DFT results

Co2NiAg (P4mm, no. 99) by EAM (force field) (remark: without LO-TO splitting) => highest Γ-point phonon frequency 278 cm^-1
Pb5SnS6 (P2/m, no. 10) by GGA-PBEsol => average volume per atom 25.3 Å3/atom
RbAgH2Br4(010) surface (I222, no. 23), 8.1 Å film by HSE06 => calculated band gap 4.62 eV
RhSbS (P213), (001) surface, 9.0 Å film by HSE06 => calculated band gap 0.64 eV
MgRh2NiC (P4/mmm, no. 123), neutral Mg vacancy, 30-atom cell, from the pure elements by r²SCAN => defect formation enthalpy ΔHf 3.33 eV
A15 Cr3Ir, Cd dopant on an Ir site, 1 in 8 by HSE06 => near-Fermi-level density of states (DOS, window half-width ≈ 0.4 eV) 0.730 states/eV per atom
Ta2RuNiSi2 (R3m), neutral Si vacancy (4-fold site), 24-atom cell by r²SCAN => mean outward relaxation of the nearest neighbours around the defect 0.008 Å, maximum host-atom displacement 0.139 Å
Ca3V2O8 (C2/m, no. 12), Fe dopant on a Ca site (site 1 of 2), 1 in 12 by GGA-PBEsol => net spin magnetic moment per cell 4 μ_B, largest on-site spin moment 3.441 μ_B